Simulation summary

| Compound | Case | Functional | Remark | Result |
|---|---|---|---|---|
| amorphous In-Ga-Zn oxide (In:Ga:Zn = 1:2:1) | O atom (bonded to 2 In and 1 Ga; 3.11 Å from the defect) at an O vacancy with one H 3.3 Å away (charge -1; as H on metal; the missing O was bonded to 2 Ga and 1 Zn; the metals nearest to the vacant site are In at 1.5 Å, Ga at 1.8 Å, Zn at 2.1 Å, In at 3.2 Å and Ga at 3.3 Å) | r²SCAN | not checked against measurements; a learned potential made the glass; metals trap two of the electrons, and in HSE06 such forms are almost never as stable as charge +1; without the cell's charged background, about 0.2 eV higher per unit of positive charge; with the core hole its sign may differ | initial-state O 1s binding-energy shift (relative to its element's mean in the defect-free film) -0.40 eV; initial-state O 1s binding-energy shift (relative to the same atom without the defect) -0.17 eV |
| non-crystalline In-Zn oxide of metal composition In:Zn = 1:2 | O atom (bonded to 1 In and 3 Zn; 2.84 Å from the defect) at interstitial H (charge -1; as H on metal; nearest metals Zn at 1.6 Å, Zn at 1.7 Å, Zn at 3.2 Å, Zn at 3.2 Å and Zn at 3.2 Å) | r²SCAN | not checked against measurements; a learned potential made the glass; usually not the lowest form at this charge; without the cell's charged background, about 0.2 eV higher per unit of positive charge; with the core hole its sign may differ | initial-state O 1s binding-energy shift (relative to its element's mean in the defect-free film) -0.08 eV; initial-state O 1s binding-energy shift (relative to the same atom without the defect) -0.06 eV |
| non-crystalline Ga-Zn oxide of metal composition Ga:Zn = 5:1 | O atom (bonded to 2 Ga and 1 Zn; 3.70 Å from the defect) at an O vacancy holding one H (charge +1; as H on metal; the missing O was bonded to 3 Ga; nearest metals Ga at 1.8 Å, Ga at 2.3 Å, Ga at 3.1 Å, Zn at 3.1 Å and Ga at 3.5 Å) | r²SCAN | not checked against measurements; a learned potential made the glass; without the cell's charged background, about 0.2 eV higher per unit of positive charge; with the core hole its sign may differ | initial-state O 1s binding-energy shift (relative to its element's mean in the defect-free film) 0.36 eV; initial-state O 1s binding-energy shift (relative to the same atom without the defect) 0.45 eV |
| amorphous InGaZnO_x (In/Ga/Zn molar ratio 4/1/1) | O atom (bonded to 4 In; 2.98 Å from the defect) at an O vacancy (charge 0; the missing O was bonded to 4 In; nearest metals In at 1.8 Å, In at 2.0 Å, In at 2.4 Å, In at 2.7 Å and In at 3.6 Å) | r²SCAN | not checked against measurements; a learned potential made the glass; it may ionize in a larger cell; with the core hole its sign may differ | initial-state O 1s binding-energy shift (relative to its element's mean in the defect-free film) 0.58 eV; initial-state O 1s binding-energy shift (relative to the same atom without the defect) -0.14 eV |
| amorphous InGaZnO_x (In/Ga/Zn molar ratio 3/1/1) | O atom (bonded to 1 In, 1 Ga and 1 Zn; 3.52 Å from the defect) at interstitial H (charge -1; as a hydroxyl; nearest metals In at 2.7 Å, In at 2.7 Å, In at 2.7 Å, In at 2.8 Å and Ga at 3.1 Å) | r²SCAN | not checked against measurements; a learned potential made the glass; metals trap two of the electrons, and in HSE06 such forms are almost never as stable as charge +1; includes a lasting rearrangement of the glass; without the cell's charged background, about 0.2 eV higher per unit of positive charge; with the core hole its sign may differ | initial-state O 1s binding-energy shift (relative to its element's mean in the defect-free film) -0.05 eV; initial-state O 1s binding-energy shift (relative to the same atom without the defect) 0.04 eV |
| amorphous In-Ga-Zn oxide (In:Ga:Zn = 2:1:2) | O vacancy (charge 0) | r²SCAN | not checked against measurements; a learned potential made the glass; with the core hole its sign may differ; some sites may ionize in a larger cell; some sites include a lasting rearrangement of the glass | initial-state O 1s binding-energy shift (averaged over the O within 4 Å of the defect, relative to the same atoms without it, mean over 27 sites) 0.00 eV; initial-state O 1s binding-energy shift (averaged over the O within 4 Å of the defect, relative to the same atoms without it, lowest of 27 sites) -0.16 eV; initial-state O 1s binding-energy shift (averaged over the O within 4 Å of the defect, relative to the same atoms without it, highest of 27 sites) 0.17 eV; scatter (1σ) of the initial-state O 1s binding-energy shift (among 27 sites, each averaged over the O within 4 Å of the defect, relative to the same atoms without it) 0.09 eV |
| amorphous In-Ga-Zn oxide (In:Ga:Zn = 1:4:1) | O atom (bonded to 2 In, 1 Ga and 1 Zn; 3.14 Å from the defect) at an O vacancy holding two H (charge 0; as two H on metals; the missing O was bonded to 1 In, 1 Ga and 2 Zn; nearest metals Zn at 1.9 Å, Zn at 2.0 Å, In at 2.2 Å, Ga at 2.3 Å and Ga at 3.6 Å) | r²SCAN | not checked against measurements; a learned potential made the glass; includes a lasting rearrangement of the glass; with the core hole its sign may differ | initial-state O 1s binding-energy shift (relative to its element's mean in the defect-free film) 0.45 eV; initial-state O 1s binding-energy shift (relative to the same atom without the defect) -0.07 eV |
| non-crystalline In-Zn oxide of metal composition In:Zn = 1:3 | O atom (bonded to 2 In and 2 Zn; to 1 In and 3 Zn without the defect; 2.99 Å from the defect) at an O vacancy holding two H (charge +2; as one H on metal and a hydroxyl; the missing O was bonded to 4 Zn; nearest metals Zn at 1.9 Å, Zn at 1.9 Å, Zn at 2.1 Å, Zn at 3.2 Å and Zn at 3.4 Å) | r²SCAN | not checked against measurements; a learned potential made the glass; without the cell's charged background, about 0.2 eV higher per unit of positive charge; with the core hole its sign may differ | initial-state O 1s binding-energy shift (relative to its element's mean in the defect-free film) 0.13 eV; initial-state O 1s binding-energy shift (relative to the same atom without the defect) -0.29 eV |
| non-crystalline Ga-Zn oxide of metal composition Ga:Zn = 1:5 | O atom (bonded to 1 Ga and 2 Zn; 2.64 Å from the defect) at interstitial H (charge -1; as a hydroxyl; nearest metals Zn at 2.3 Å, Zn at 2.5 Å, Zn at 2.8 Å, Zn at 3.0 Å and Zn at 3.4 Å) | r²SCAN | not checked against measurements; a learned potential made the glass; metals trap two of the electrons, and in HSE06 such forms are almost never as stable as charge +1; includes a lasting rearrangement of the glass; without the cell's charged background, about 0.2 eV higher per unit of positive charge; with the core hole its sign may differ | initial-state O 1s binding-energy shift (relative to its element's mean in the defect-free film) -0.42 eV; initial-state O 1s binding-energy shift (relative to the same atom without the defect) -0.20 eV |
| non-crystalline In-Zn oxide of metal composition In:Zn = 2:1 | O atom (bonded to 3 In and 1 Zn; 3.50 Å from the defect) at an O vacancy holding two H (charge +2; as one H on metal and a hydroxyl; the missing O was bonded to 1 In and 2 Zn; nearest metals Zn at 1.7 Å, In at 2.1 Å, Zn at 2.5 Å, In at 3.4 Å and In at 3.5 Å) | r²SCAN | not checked against measurements; a learned potential made the glass; without the cell's charged background, about 0.2 eV higher per unit of positive charge; with the core hole its sign may differ | initial-state O 1s binding-energy shift (relative to its element's mean in the defect-free film) 0.18 eV; initial-state O 1s binding-energy shift (relative to the same atom without the defect) 0.45 eV |
| non-crystalline In-Ga oxide of metal composition In:Ga = 1:5 | O atom (bonded to 1 In and 2 Ga; 3.08 Å from the defect) at an O vacancy with two H 4.2 and 7.2 Å away (charge +2; as one H on metal and a hydroxyl; the missing O was bonded to 3 Ga; the metals nearest to the vacant site are Ga at 1.9 Å, Ga at 2.2 Å, Ga at 2.3 Å, Ga at 3.0 Å and Ga at 3.0 Å) | r²SCAN | not checked against measurements; a learned potential made the glass; without the cell's charged background, about 0.2 eV higher per unit of positive charge; with the core hole its sign may differ | initial-state O 1s binding-energy shift (relative to its element's mean in the defect-free film) 0.21 eV; initial-state O 1s binding-energy shift (relative to the same atom without the defect) -0.13 eV |
| amorphous In-Ga-Zn oxide (In:Ga:Zn = 5:1:3) | O atom (bonded to 2 In and 1 Ga; 2.61 Å from the defect) at an O vacancy holding one H (charge -1; as H on metal; the missing O was bonded to 4 In; nearest metals In at 1.8 Å, In at 1.9 Å, In at 2.1 Å, In at 2.8 Å and Ga at 3.7 Å) | r²SCAN | not checked against measurements; a learned potential made the glass; it may ionize in a larger cell; metals trap two of the electrons, and in HSE06 such forms are almost never as stable as charge +1; without the cell's charged background, about 0.2 eV higher per unit of positive charge; with the core hole its sign may differ | initial-state O 1s binding-energy shift (relative to its element's mean in the defect-free film) -0.36 eV; initial-state O 1s binding-energy shift (relative to the same atom without the defect) -0.53 eV |
| amorphous In-Ga-Zn oxide (In:Ga:Zn = 10:1:1) | O atom (neighbours Zn at 2.12 Å (which has 4 O), In at 2.15 Å (5 O), In at 2.15 Å (6 O), In at 2.18 Å (5 O)), defect-free, quenched sample 7 | r²SCAN | not checked against measurements; a learned potential made the glass | initial-state O 1s binding-energy shift (relative to its element's mean in the defect-free film) 0.43 eV |
| amorphous InGaZnO_x (In/Ga/Zn molar ratio 2/1/3) | O atom (bonded to 2 In, 1 Ga and 1 Zn; to 2 In, 1 Ga and 2 Zn without the defect; 2.77 Å from the defect) at an O vacancy holding one H (charge -1; as H on metal; the missing O was bonded to 1 In and 2 Zn; nearest metals Zn at 1.2 Å, In at 1.8 Å, Zn at 2.0 Å, Zn at 3.2 Å and Zn at 3.3 Å) | r²SCAN | not checked against measurements; a learned potential made the glass; it may ionize in a larger cell; metals trap two of the electrons, and in HSE06 such forms are almost never as stable as charge +1; without the cell's charged background, about 0.2 eV higher per unit of positive charge; with the core hole its sign may differ | initial-state O 1s binding-energy shift (relative to its element's mean in the defect-free film) -0.04 eV; initial-state O 1s binding-energy shift (relative to the same atom without the defect) -0.17 eV |
| amorphous InGaZnO_x (In/Ga/Zn molar ratio 1/1/2) | O atom (bonded to 3 In and 1 Zn; 3.76 Å from the defect) at an O vacancy (charge +2; the missing O was bonded to 1 In, 1 Ga and 1 Zn; nearest metals In at 2.2 Å, Ga at 2.3 Å, Zn at 2.4 Å, Zn at 3.2 Å and Zn at 3.3 Å) | r²SCAN | not checked against measurements; a learned potential made the glass; without the cell's charged background, about 0.2 eV higher per unit of positive charge; with the core hole its sign may differ | initial-state O 1s binding-energy shift (relative to its element's mean in the defect-free film) 0.20 eV; initial-state O 1s binding-energy shift (relative to the same atom without the defect) 0.40 eV |
| amorphous InGaZnO4 (cooled at 3 K/ps) | O atom (bonded to 3 In and 1 Ga; 3.21 Å from the defect) at interstitial H (charge -1; as H on metal; nearest metals In at 1.8 Å, Zn at 2.5 Å, Ga at 2.9 Å, In at 3.1 Å and Ga at 3.1 Å) | r²SCAN | not checked against measurements; a learned potential made the glass; usually not the lowest form at this charge; includes a lasting rearrangement of the glass; without the cell's charged background, about 0.2 eV higher per unit of positive charge; with the core hole its sign may differ | initial-state O 1s binding-energy shift (relative to its element's mean in the defect-free film) 0.27 eV; initial-state O 1s binding-energy shift (relative to the same atom without the defect) -0.21 eV |
| non-crystalline Ga-Zn oxide of metal composition Ga:Zn = 1:1 | O atom (bonded to 2 Ga and 1 Zn; 2.93 Å from the defect) at an O vacancy (charge 0; the missing O was bonded to 2 Ga and 1 Zn; nearest metals Ga at 1.2 Å, Ga at 1.7 Å, Zn at 2.7 Å, Ga at 3.1 Å and Zn at 3.3 Å) | r²SCAN | not checked against measurements; a learned potential made the glass; with the core hole its sign may differ | initial-state O 1s binding-energy shift (relative to its element's mean in the defect-free film) -0.61 eV; initial-state O 1s binding-energy shift (relative to the same atom without the defect) 0.02 eV |
| amorphous In-Zn oxide (In:Zn = 1:5) | O atom (bonded to 4 Zn; 3.09 Å from the defect) at an O vacancy holding one H (charge -1; as H on metal; the missing O was bonded to 2 In and 2 Zn; nearest metals Zn at 1.8 Å, Zn at 2.0 Å, In at 2.3 Å, In at 2.7 Å and Zn at 3.4 Å) | r²SCAN | not checked against measurements; a learned potential made the glass; it may ionize in a larger cell; metals trap two of the electrons, and in HSE06 such forms are almost never as stable as charge +1; without the cell's charged background, about 0.2 eV higher per unit of positive charge; with the core hole its sign may differ | initial-state O 1s binding-energy shift (relative to its element's mean in the defect-free film) 0.07 eV; initial-state O 1s binding-energy shift (relative to the same atom without the defect) 0.08 eV |
| non-crystalline Ga-Zn oxide of metal composition Ga:Zn = 1:2 | O atom (bonded to 4 Zn; 3.03 Å from the defect) at interstitial H (charge -1; as a hydroxyl; nearest metals Zn at 2.2 Å, Zn at 2.4 Å, Zn at 2.4 Å, Zn at 2.5 Å and Zn at 2.6 Å) | r²SCAN | not checked against measurements; a learned potential made the glass; metals trap two of the electrons, and in HSE06 such forms are almost never as stable as charge +1; includes a lasting rearrangement of the glass; without the cell's charged background, about 0.2 eV higher per unit of positive charge; with the core hole its sign may differ | initial-state O 1s binding-energy shift (relative to its element's mean in the defect-free film) -0.41 eV; initial-state O 1s binding-energy shift (relative to the same atom without the defect) -0.24 eV |
| non-crystalline In-Zn oxide of metal composition In:Zn = 5:1 | O atom (bonded to 4 In; 3.57 Å from the defect) at interstitial H (charge -1; as a hydroxyl; nearest metals In at 2.4 Å, Zn at 2.5 Å, In at 2.7 Å, In at 2.9 Å and In at 2.9 Å) | r²SCAN | not checked against measurements; a learned potential made the glass; it may ionize in a larger cell; metals trap two of the electrons, and in HSE06 such forms are almost never as stable as charge +1; without the cell's charged background, about 0.2 eV higher per unit of positive charge; with the core hole its sign may differ | initial-state O 1s binding-energy shift (relative to its element's mean in the defect-free film) 0.06 eV; initial-state O 1s binding-energy shift (relative to the same atom without the defect) -0.10 eV |
| amorphous In-Ga oxide (In:Ga = 1:2) | O atom (bonded to 3 In and 1 Ga; 3.86 Å from the defect) at interstitial H (charge -1; as a hydroxyl; nearest metals Ga at 2.4 Å, In at 2.6 Å, Ga at 2.7 Å, Ga at 2.8 Å and Ga at 3.1 Å) | r²SCAN | not checked against measurements; a learned potential made the glass; metals trap two of the electrons, and in HSE06 such forms are almost never as stable as charge +1; includes a lasting rearrangement of the glass; without the cell's charged background, about 0.2 eV higher per unit of positive charge; with the core hole its sign may differ | initial-state O 1s binding-energy shift (relative to its element's mean in the defect-free film) 0.14 eV; initial-state O 1s binding-energy shift (relative to the same atom without the defect) -0.09 eV |
| a-Ga₂O₃ | O atom (bonded to 3 Ga; 3.21 Å from the defect) at an O vacancy (charge +2; the missing O was bonded to 3 Ga; nearest metals Ga at 1.6 Å, Ga at 2.1 Å, Ga at 2.2 Å, Ga at 3.1 Å and Ga at 3.3 Å) | r²SCAN | not checked against measurements; a learned potential made the glass; includes a lasting rearrangement of the glass; without the cell's charged background, about 0.2 eV higher per unit of positive charge; with the core hole its sign may differ | initial-state O 1s binding-energy shift (relative to its element's mean in the defect-free film) 0.56 eV; initial-state O 1s binding-energy shift (relative to the same atom without the defect) 0.00 eV |
| amorphous InGaZnO_x (In/Ga/Zn molar ratio 3/2/1) | O atom (bonded to 1 In and 2 Ga; 3.35 Å from the defect) at an O vacancy holding one H (charge -1; as H on metal; the missing O was bonded to 1 In, 1 Ga and 1 Zn; nearest metals Zn at 1.9 Å, Ga at 1.9 Å, In at 2.2 Å, Ga at 3.2 Å and In at 3.7 Å) | r²SCAN | not checked against measurements; a learned potential made the glass; metals trap two of the electrons, and in HSE06 such forms are almost never as stable as charge +1; without the cell's charged background, about 0.2 eV higher per unit of positive charge; with the core hole its sign may differ | initial-state O 1s binding-energy shift (relative to its element's mean in the defect-free film) 0.30 eV; initial-state O 1s binding-energy shift (relative to the same atom without the defect) -0.21 eV |
| non-crystalline In-Ga oxide of metal composition In:Ga = 1:1 | O atom (bonded to 3 In and 1 Ga; to 2 In and 1 Ga without the defect; 3.77 Å from the defect) at an O vacancy holding one H (charge +1; as H on metal; the missing O was bonded to 3 In and 1 Ga; nearest metals In at 2.0 Å, In at 2.1 Å, Ga at 2.4 Å, In at 2.6 Å and In at 3.8 Å) | r²SCAN | not checked against measurements; a learned potential made the glass; without the cell's charged background, about 0.2 eV higher per unit of positive charge; with the core hole its sign may differ | initial-state O 1s binding-energy shift (relative to its element's mean in the defect-free film) 0.26 eV; initial-state O 1s binding-energy shift (relative to the same atom without the defect) 0.29 eV |
| amorphous In-Ga oxide (In:Ga = 2:1) | O atom (bonded to 2 In and 1 Ga; 2.89 Å from the defect) at an O vacancy (charge 0; the missing O was bonded to 2 In and 1 Ga; nearest metals Ga at 1.6 Å, In at 2.0 Å, In at 2.6 Å, In at 3.1 Å and In at 3.4 Å) | r²SCAN | not checked against measurements; a learned potential made the glass; with the core hole its sign may differ | initial-state O 1s binding-energy shift (relative to its element's mean in the defect-free film) -0.36 eV; initial-state O 1s binding-energy shift (relative to the same atom without the defect) -0.01 eV |
| amorphous In-Ga-Zn oxide (In:Ga:Zn = 2:3:1) | O atom (neighbours Ga at 1.86 Å (which has 4 O), In at 2.08 Å (5 O), In at 2.09 Å (6 O)), defect-free, quenched sample 5 | r²SCAN | not checked against measurements; a learned potential made the glass | initial-state O 1s binding-energy shift (relative to its element's mean in the defect-free film) -0.18 eV |
| amorphous InGaZnO_x (In/Ga/Zn molar ratio 1/1/4) | O atom (bonded to 4 Zn; 3.17 Å from the defect) at an O vacancy with one H 2.1 Å away (charge -1; as H on metal; the missing O was bonded to 1 Ga and 2 Zn; the metals nearest to the vacant site are Ga at 1.5 Å, Zn at 1.6 Å, Zn at 1.9 Å, Ga at 3.3 Å and Zn at 3.4 Å) | r²SCAN | not checked against measurements; a learned potential made the glass; it may ionize in a larger cell; metals trap two of the electrons, and in HSE06 such forms are almost never as stable as charge +1; without the cell's charged background, about 0.2 eV higher per unit of positive charge; with the core hole its sign may differ | initial-state O 1s binding-energy shift (relative to its element's mean in the defect-free film) -0.28 eV; initial-state O 1s binding-energy shift (relative to the same atom without the defect) 0.05 eV |
| non-crystalline In-Ga oxide of metal composition In:Ga = 3:1 | O atom (bonded to 4 In; 3.80 Å from the defect) at an O vacancy holding one H (charge -1; as H on metal; the missing O was bonded to 4 In; nearest metals In at 1.7 Å, In at 2.3 Å, In at 2.4 Å, In at 2.7 Å and In at 3.2 Å) | r²SCAN | not checked against measurements; a learned potential made the glass; it may ionize in a larger cell; metals trap two of the electrons, and in HSE06 such forms are almost never as stable as charge +1; without the cell's charged background, about 0.2 eV higher per unit of positive charge; with the core hole its sign may differ | initial-state O 1s binding-energy shift (relative to its element's mean in the defect-free film) 0.10 eV; initial-state O 1s binding-energy shift (relative to the same atom without the defect) 0.05 eV |
| non-crystalline Ga-Zn oxide of metal composition Ga:Zn = 2:1 | O atom (bonded to 3 Ga; 2.60 Å from the defect) at an O vacancy with one H 3.0 Å away (charge -1; as H on metal; the missing O was bonded to 2 Ga and 2 Zn; the metals nearest to the vacant site are Ga at 1.1 Å, Ga at 1.7 Å, Zn at 2.5 Å, Ga at 3.2 Å and Zn at 3.4 Å) | r²SCAN | not checked against measurements; a learned potential made the glass; metals trap two of the electrons; includes a lasting rearrangement of the glass; without the cell's charged background, about 0.2 eV higher per unit of positive charge; with the core hole its sign may differ | initial-state O 1s binding-energy shift (relative to its element's mean in the defect-free film) 0.07 eV; initial-state O 1s binding-energy shift (relative to the same atom without the defect) -0.35 eV |
| amorphous InGaZnO_x (In/Ga/Zn molar ratio 2/1/1) | O atom (bonded to 3 In and 1 Ga; 2.60 Å from the defect) at an O vacancy holding two H (charge 0; as two H on metals; the missing O was bonded to 1 In, 2 Ga and 1 Zn; nearest metals Ga at 1.7 Å, Zn at 1.8 Å, In at 2.2 Å, Ga at 3.1 Å and In at 3.7 Å) | r²SCAN | not checked against measurements; a learned potential made the glass; with the core hole its sign may differ | initial-state O 1s binding-energy shift (relative to its element's mean in the defect-free film) 0.94 eV; initial-state O 1s binding-energy shift (relative to the same atom without the defect) -0.14 eV |
| amorphous In-Ga-Zn oxide (In:Ga:Zn = 1:3:2) | O atom (bonded to 2 Ga and 1 Zn; 2.66 Å from the defect) at an O vacancy (charge +2; the missing O was bonded to 1 In and 2 Ga; nearest metals In at 2.2 Å, Ga at 2.4 Å, Ga at 2.8 Å, Ga at 2.9 Å and Zn at 3.0 Å) | r²SCAN | not checked against measurements; a learned potential made the glass; without the cell's charged background, about 0.2 eV higher per unit of positive charge; with the core hole its sign may differ | initial-state O 1s binding-energy shift (relative to its element's mean in the defect-free film) 0.02 eV; initial-state O 1s binding-energy shift (relative to the same atom without the defect) -0.12 eV |